{"compound": "trigonal CoCu(10-10) surface", "space_group": "P-3m1, trigonal", "system": "t_film = 8.7 Å", "method": "DFT-PBE", "magnetic moment [μB per atom]": 0.8}
{"compound": "WMoS4", "system": "atomically thin sheet", "method": "DFT-HSE06", "calculated widest gap near the Fermi level [eV]": 2.286, "calculated gap between filled and empty levels [eV]": 2.286}
{"compound": "cubic BaSrTiZrO6", "space_group": "F-43m, cubic", "system": "O-site N, 16.7% N-doped", "method": "DFT-PBEsol", "remark": "doubtful", "largest spin moment on one atom [μB]": 0.498}
{"compound": "3C-Ag", "method": "DFT-r2SCAN", "lattice constant a [Å]": 4.105, "density [g/cm³]": 10.36, "mean distance to the nearest neighbour [Å]": 2.902, "mean distance from Ag to its 12 nearest neighbours [Å]": 2.902, "expt.": "a = 4.09 Å (fcc), density 10.5 g/cm³ (cubic close-packed)"}
{"compound": "monoclinic Mo3Al8", "space_group": "C2/m, monoclinic", "system": "Al-site In (site 1 of 4), 1/24 substitution", "method": "rev-vdW-DF2", "density of states within about 0.4 eV of the Fermi level [states/eV per atom]": 0.206}
{"compound": "rammelsbergite (NiAs2)", "system": "Ni-site Pd, 1/8 substitution", "method": "DFT-PBEsol", "substitution energy [eV]": 0.0}
{"compound": "H4NBr", "space_group": "P-43m", "system": "(110) surface, 14.0 Å film", "method": "TPSS", "ionization energy [eV]": 5.6}
{"compound": "orthorhombic La2GaAl2As(010) surface", "space_group": "Imm2, orthorhombic", "system": "t_film = 6.5 Å", "method": "DFT-PBEsol", "surface energy [J/m²]": 1.1}